Calculated properties

C10H12P2O8S2 (P-1) by r²SCAN+D3(BJ) -> computed minimum direct energy gap 3.385 eV